Task: estimate the r2SCAN result for a near-interface O vacancy holding 2 H atoms at SiO₂ on (112̄0)-oriented 4H-SiC (distance from interface 1 into the amorphous SiO₂: 0.6 Å) (remark: one site in one model; the passivant doesn't stay bonded at the defect; this method missed its lab check).
Answer: C-H bond length (charge state 0) 1.082 Å, harmonic C-H stretch wavenumber (charge state 0) 3185 cm-1, anharmonic C-H stretch wavenumber (charge state 0) 3074 cm-1, harmonic C-D stretch wavenumber (charge state 0) 2338 cm-1 and anharmonic C-D stretch wavenumber (charge state 0) 2278 cm-1